Simulation summary

[r2SCAN+rVV10] MnNbO4 (I41md): largest principal effective mass of holes = 17.32 m₀, VB1–VB2 splitting at the VBM = 0.25 eV, smallest splitting between the lowest and next conduction bands near the conduction band minimum = 0.00 eV, minimum energy spacing between the highest and second-highest valence bands near the band edge = 0.00 eV